{"formula": "monoclinic ordered W0.5Mo0.5Te2", "sg": "Cm, monoclinic", "xc": "r2SCAN+D3(BJ)", "unit cell dimension a [Å]": 14.30, "unit cell dimension b [Å]": 3.542, "cell parameter along the c axis [Å]": 6.136, "D_calc [g/cc]": 8.530, "mean distance to the closest neighbouring atom [Å]": 2.719, "β (conventional cell) [degrees]": 98.24}
{"formula": "trigonal ordered MoS0.5Te1.5", "sg": "P3m1, trigonal", "case": "point defect Fe_Mo (next to 3 S and 3 Te), Fe doping level: 12.5%", "xc": "rev-vdW-DF2", "unit cell dimension a [Å]": 3.449, "cell parameter along the c axis [Å]": 13.50, "average distance from the dopant site to its 6 nearest neighbors [Å]": 2.528, "volume change per atom [%]": -0.230}